DFT results

compound	theory	remark	result
NbAs(101) [I41md]/SnF3(110) [Fm-3m] interface	r2SCAN+rVV10	-	shortest distance across 2.02 Å; interface dipole -0.79 eV
V2H on GaN(000-1)	r2SCAN with HSE06 band edges	this method failed its lab check	electron barrier 0.84 eV; hole barrier 2.31 eV